DFT results

GaAs (F-43m) with Bi on 6.25% of the As sites (1.4×10²¹ cm⁻³), periodic array of neutral dopants, at the undoped r2SCAN lattice, no spin-orbit coupling | HSE06 on r2SCAN geometries (remark: this method missed its lab check) | theoretical change in the band gap on doping (between the host-like band edges) -0.109 eV
non-crystalline InGaZnO4 carrying 6.9 OH per nm² of surface, surface Ga atom (bonded to 3 O, and to O of the adsorbate; 1.3 Å below the adsorbate-free surface's top heavy atom) beside intact adsorbed O3, 0.86 nm⁻² coverage | HSE06 ΔSCF on r2SCAN+rVV10 geometries (remark: its lab check passed, but had no case like this; one small patch, and a learned potential made the glass; the surface is metastable, as it has a lower form; a bond of the surface opens) | core-level Ga 2p3/2 binding-energy shift (relative to the substrate's own line) 0.50 eV
hydroxylated α-Al2O3(0001), with 15.3 bridging OH per nm², surface Al atom (bonded to 5 O; 1.4 Å below the adsorbate-free surface's top heavy atom) beside intact adsorbed WF6, coverage 0.73 per nm² | r2SCAN+rVV10 (remark: a bond of the surface opens) | shortest bond length Al-O 1.79 Å | longest bond length Al-O 1.89 Å
gaseous VCl3(NMe2), name: trichloro(dimethylamido)vanadium | B2GP-PLYP-D3(BJ)//ωB97X-D3(BJ) (remark: not checked against measurements; spin-contaminated) | vertical ionization energy 8.17 eV | vertical electron affinity 2.87 eV | adiabatic electron affinity 3.41 eV
surface reaction CH3C(ads) + O(ads) → CH2C(ads) + OH(ads) on Ru(10-11) | harmonic transition-state theory on rev-vdW-DF2 (remark: this method missed its lab check on barriers) | log10 of the forward rate constant in s⁻¹ (200 °C, per site at unit coverages) -1.7 | log10 of the forward rate constant in s⁻¹ (300 °C, per site at unit coverages) 0.8 | log10 of the forward rate constant in s⁻¹ (400 °C, per site at unit coverages) 2.6 | log10 of the backward rate constant in s⁻¹ (300 °C, per site at unit coverages) 6.5
α-quartz SiO2(0001) slab at a geminal hydroxyl coverage of 9.7 OH/nm², etch step (*O)SiF3 + HCl(g) + H2O(g) → *OH + H2O(g) + SiClF3(g) (HCl breaking the last Si-O back bond, with H2O as the proton's relay; once the site has reacted with 1 HF), 1.44 nm² surface cell | RPBE//r2SCAN+rVV10 (remark: r2SCAN+rVV10 missed its lab check on barriers) | transition-state energy (relative to the separated reactants) 1.52 eV | reverse barrier (from the adsorbed products) 1.95 eV
diamond cubic elemental silicon, chlorine-carbon pair (Cl_i–C_Si), charge -1, Cs but nearly C3v symmetry, local vibrational mode: the 2nd highest of 3 | PBEsol at r2SCAN's lattice | harmonic wavenumber (64-site cell, one k-point) 690 cm-1
ligand-exchange equilibrium [In(H2O)6]³⁺ + SO4²⁻ ⇄ [In(SO4)(H2O)5]⁺ + H2O in aqueous medium, ligand, in any protonation state: sulfate | ωB97M-V/SMD//B3LYP-D4 with 12 explicit outer waters plus a DLPNO-CCSD(T) correction found without them (remark: the same calculation in ωB97M-V/SMD missed its lab check; the method's mean absolute error on like measurements is 2.3 log units) | log10 of the binding constant at 25 °C 8.3
atomic O adsorbed on Al-terminated θ-CuAl2(001) precovered with 10.9 O per nm², 1.46 nm² cell | rev-vdW-DF2 (remark: this method missed its lab check on clean surfaces; the surface itself rearranges; the layer rearranges into a higher form than its reference, and a lower one may exist; the layer has a lower arrangement that the search missed; may include a further rebuilding of the surface) | formation energy (against H2O(g) and H2(g)) -2.71 eV | change in adsorption energy from the clean surface (positive if weaker) -0.60 eV
non-crystalline TiO2 with 4.1 surface OH groups per square nanometer, reaction O-[C3H9Si]* + Ru(EtCp)2 → O-Ru(EtCp)* + [C3H9Si]EtCp (Ru(EtCp)2 = bis(ethylcyclopentadienyl)ruthenium) at a full inhibitor layer of (dimethylamino)trimethylsilane (bound by SiMe3(NMe2) + H* → SiC3H9* + C2H7N; 3.4 per nm²), A = 1.46 nm², P = 10 Pa | transition-state theory on ωB97M-V//r2SCAN+rVV10 (remark: not checked against measurements; a higher saddle may lie on the way; one patch of a glass that a learned potential made; with estimated vibrations) | log10 of the net rate per site in s⁻¹, ignoring competing reactions (150 °C) -43.1 | log10 of the net rate per site in s⁻¹, ignoring competing reactions (250 °C) -35.2 | log10 of the net rate per site in s⁻¹, ignoring competing reactions (350 °C) -29.8
gaseous Nb(NH2), name: amidoniobium | ωB97M-V//ωB97X-D3(BJ) | ground-state spin multiplicity 5
gaseous AlCl(NHtBu)⁻, singlet, anion of: (tert-butylamido)chloroaluminium | ωB97X-D3(BJ) | Al-Cl distance 2.321 Å | Al-N distance 1.853 Å | Cl-Al-N angle 93 degrees
amorphous oxide with a metal composition of In:Ga:Zn = 10:1:1, O atom (bonded to 3 In; 3.34 Å from the defect) at an O vacancy holding one H (charge +1; as H on metal; the missing O was bonded to 4 In; nearest metals In at 2.0 Å, In at 2.3 Å, In at 2.6 Å, In at 2.7 Å and Ga at 3.4 Å) | r²SCAN (remark: not checked against measurements; a learned potential made the glass; without the cell's charged background, about 0.2 eV higher per unit of positive charge; with the core hole its sign may differ) | initial-state O 1s binding-energy shift (relative to its element's mean in the defect-free film) 0.24 eV | initial-state O 1s binding-energy shift (relative to the same atom without the defect) 0.11 eV
single Re atom on freestanding pristine monolayer 1T-HfSe2, adsorption minimum, periodically repeated 48-atom sheet | r2SCAN+rVV10 | highest filled level relative to the vacuum (on the atom's side) -5.16 eV | lowest empty level relative to the vacuum (on the atom's side) -4.87 eV
(CH3)2NNH2(ads) on F-precovered Ir(111) with an F areal density of 11.6 × 10^14 cm⁻², surface cell area 1.03 nm² | optB88-vdW//rev-vdW-DF2 (remark: the same calculation in rev-vdW-DF2 missed its lab check on clean surfaces) | adsorption energy (negative if bound) -4.02 eV | change in adsorption energy from the clean surface (positive if weaker) -2.20 eV
migration of atomic hydrogen out toward the stepped (321) face of molybdenum, areal density 1.8 H atoms/nm², from the strongest binding site no more than 2.15 Å below the surface to the strongest one on it | RPBE on rescaled rev-vdW-DF2 geometries | overall barrier (without zero-point energy) 0.10 eV
clean NiAl(110), surface Ni atom (bonded to 6 Al and 4 Ni, and to Si of the adsorbate; 0.1 Å below the adsorbate-free surface's top heavy atom) beside reacted SiCl4 (split into Cl3Si (on Al and Ni) and Cl (on Al and Ni)), 1.08 nm⁻² coverage | RPBE ΔSCF on r2SCAN+rVV10 geometries (remark: its lab check passed, but had no case like this; other products may be lower) | core-level Ni 2p3/2 binding energy (from the Fermi level, calibrated to one measured line) 853.48 eV | core-level Ni 2p3/2 binding-energy shift (relative to the substrate's own line) 0.60 eV
monoclinic HfO2 (P21/c), Cr on Hf's site, charge -1, spin 3/2, about C1 symmetry, nucleus: Hf with 7 O at 2.04 to 2.24 Å, 3.09 Å from the atom with the most spin | r2SCAN on HSE06 geometries | net spin on the atom (in its Voronoi cell) 0.003 electrons
the gas-phase reaction [ZnCl(OMe)]2 → 2 ZnCl(OMe) | PBE0-D3(BJ) (remark: not checked against measurements) | dissociation enthalpy at 298 K 182.3 kJ/mol | reaction entropy at 298 K and 1 bar 170 J/(mol K)
the reaction (CH3)2NNH2* → N(CH3)2* + NH2* on Rh(111) | RPBE//rev-vdW-DF2 (remark: not checked against measurements) | reaction energy (each species adsorbed separately) -0.96 eV
an O vacancy with added F near the interface of Al2O3 on GaN(0001), 0.8 Å into the amorphous Al2O3 from interface 1, the Ga face, (0001), of GaN against Al2O3 | HSE06 (remark: one site in one model; a lower structure may be missing; not checked against measurements) | passivation reaction energy (negative if exothermic) exchanging atoms with F2 molecules (Fermi level at mid-gap of GaN) -5.07 eV | passivation reaction energy (negative if exothermic) from HF, releasing 1/2 H2 (Fermi level at mid-gap of GaN) -2.16 eV
an O vacancy near the interface of amorphous HfO2 on amorphous In3GaZn2O8, 1.2 Å into the amorphous HfO2 from interface 2, total charge +1, reaction: H in the O vacancy → the vacancy + H on a nearby anion | HISS (remark: one path at one site in one model; the products have a lower arrangement; not checked against measurements) | reverse barrier 0.49 eV | reaction energy (final less initial state) 1.48 eV
interstitial hydrogen in amorphous indium zinc oxide (In:Zn = 5:1), 174-atom supercell, sample 7, EF at the CBM, referenced to ½H2 | DD-PBE0 (remark: a learned potential made the glass; not checked against measurements) | formation energy at the most stable site (charge +1) -1.32 eV | formation energy at the most stable site (charge -1, counting only the hydride at -1) 0.70 eV | formation energy at the most stable site (charge -1, as a hydroxyl beside two trapped electrons) 0.51 eV
reaction tmeda* → CH3N(CH3)CH2CHN(CH3)CH3* + H* on Ni/Si-terminated NiSi(010) (axes b < a < c), tmeda: tetramethylethylenediamine | harmonic transition-state theory on rev-vdW-DF2 (remark: this method missed its lab check on barriers) | log10 of the forward rate constant in s⁻¹ (200 °C) 4.5 | log10 of the forward rate constant in s⁻¹ (300 °C) 6.2 | log10 of the forward rate constant in s⁻¹ (400 °C) 7.4 | log10 of the backward rate constant in s⁻¹ (300 °C, per site at unit coverages) -1.2 | log10 of the reaction probability per collision from the gas (300 °C) -0.7
aqueous cleavage of the Si-O bond of Si-OH at a corner of the cube Si8O12, whose other corners bear H (a cluster model of SiO2) by HF with H3O⁺, explicit solvation by 3 extra waters, 1 molar etchant in preassociated form, associative channel | ωB97M-V/C-PCM//B3LYP-D4 (remark: this method missed its lab check; the change with temperature is unreliable) | log10 of the Eyring rate per bond in s⁻¹ (80 °C, 1 mol/L of preassociated etchant) -1.3
ZrO2 in the polar orthorhombic Pca2_1 structure with Y replacing 6.25% and Ga replacing 6.25% of the cations, charge-balanced by vacancies on 3.12% of the O sites, zero stress, single Zr28Y2Ga2O62 SQS, single domain, axis 1 ∥ long axis, axis 3 ∥ P (fluorite reference) | r2SCAN+rVV10 | clamped-ion elastic constant C33 426 GPa
amorphous Hf2Si2O5N2, reaction Hf-N + H2O → Hf-OH + H-N of one molecule with one Hf-N bond, at one 2.08 Å bond picked for a low transition state and for a low product, with the attacked Hf bonded to 3 N and 2 O, and the leaving N to 1 Si and 2 Hf at angles of 97° and 117° to the bond | r2SCAN on r2SCAN+rVV10 geometries (remark: not checked against measurements; a learned potential made the glass; other bonds change too; the search is unsure in glasses with a metal) | energy of the molecule beside the bond before it reacts (relative to the free gas and the empty glass) -0.59 eV
arsenic–mercury neutral-atom pair in isolation, head-on approach along the lowest potential curve found, at the stated c.m. energy | scalar-relativistic LDA (remark: not checked against measurements) | distance of closest approach (at 1000 eV) 0.689 Å | distance of closest approach (at 3000 eV) 0.507 Å
IrCl(PF3)⁻ + PF3⁺ ion-pair channel of gas-phase IrCl(PF3)2 under electron impact | r2SCAN-D4//ωB97X-D3(BJ) (remark: not checked against measurements; includes a large, rough spin-orbit shift) | thermochemical threshold energy at 0 K 10.54 eV
the gas-phase dissociation WCl5(OMe2)⁻ → WCl5⁻ + Me2O | ωB97M-V//ωB97X-D3(BJ) (remark: not checked against measurements; far from the other functionals) | dissociation energy at 0 K 0.65 eV
O vacancy near the amorphous Al2O3/amorphous InGaZnO4 interface, distance to interface 2 = 0.7 Å, in a-InGaZnO4, nearest neighbors 1 × Al, 1 × Ga, 1 × In | HSE06 (remark: one site in one model; a metastable level; the glass itself may hold the carrier; this method missed its lab check) | transition level above valence band of amorphous InGaZnO4 (+1/0) 1.84 eV | transition level below conduction band of amorphous InGaZnO4 (+1/0) 0.78 eV | transition level above valence band of amorphous Al2O3 (+1/0) 1.72 eV | transition level below conduction band of amorphous Al2O3 (+1/0) 3.72 eV
amorphous oxide with a metal composition of In:Ga:Zn = 2:1:2, O atom (bonded to 1 In, 2 Ga and 1 Zn; 2.98 Å from the defect) at an O vacancy (charge +2; the missing O was bonded to 1 In, 1 Ga and 1 Zn; nearest metals Zn at 2.3 Å, Ga at 2.7 Å, In at 3.0 Å, In at 3.1 Å and Ga at 3.4 Å) | LAK on r2SCAN geometries (remark: such values missed their lab check; a learned potential made the glass) | quadrupole coupling C_Q of ¹⁷O -2.99 MHz